DFT results

1. Al2 Ba2 Ca1 P4 (space group C2/m, No. 12): PBEsol+D3 (remark: doubtful: it includes the strain energy of another functional's geometry) energy of formation -1.1 eV per atom
2. diindium tritelluride (space group P1, No. 1), sheet, number of layers: 2: HSE06+D3(BJ) calculated smallest direct gap 0.957 eV [lab value: bulk In2Te3 (F-43m): smallest direct gap 1.14 eV (298 K)]
3. Sc3Mn2IrGe3 (space group Amm2): PET-OMat-S (machine-learned potential) energy of formation -0.7 eV per atom
4. Ga4 N3 P1, (11-20) film, ~8 Å thick, indexed on the ordered crystal's axes, outermost P replaced by Sb: HSE12 ionization potential 5.2 eV
5. Hf6HgBi2 (space group P-62m): DFT-r2SCAN lattice constant a 7.763 Å, lattice constant c 3.899 Å, density 13.79 g/cm³, mean distance to the nearest neighbour 2.906 Å, mean distance from Bi to its 9 nearest neighbours 3.032 Å
6. CeCoGeH (space group P4/nmm), (101) surface, 10.4 Å film: DFT-r2SCAN (remark: doubtful: the gap is so narrow that the bands may be crossed or inverted) calculated band gap 0.0 eV
7. Fr1 O2 Y1(11-20) (space group P63/mmc, No. 194), film thickness 7.1 Å: r2SCAN+D3(BJ) ionization potential 3.1 eV
8. Ir1 Ni1 Y2(010) (space group P21/m, No. 11), film thickness 6.1 Å: vdW-DF (remark: doubtful: it includes the strain energy of another functional's geometry) surface energy 1.6 J/m²
9. InGa4AlAs2N4 (space group P1): SCAN+rVV10 (remark: doubtful: it includes the strain energy of another functional's geometry) energy of mixing from InGa4AlN6 and InGa4AlAs6 in the P3 structure 140.1 meV/atom
10. Al2 Pt5 Y1 (space group I4/mmm, No. 139): optB88-vdW (remark: doubtful: it includes the strain energy of another functional's geometry) energy of formation -1.1 eV per atom
11. Ru1 Se1 Sn1 (space group P21/c, No. 14): DFT-r2SCAN density of states within about 0.4 eV of the Fermi level 0.704 states/eV per atom
12. Ge2 Ni2 Pd4 Si1 (space group Amm2, No. 38), Au_Pd defect (site 1 of 3), substituted fraction x = 1/16: optB88-vdW density of states within about 0.4 eV of the Fermi level 0.254 states/eV per atom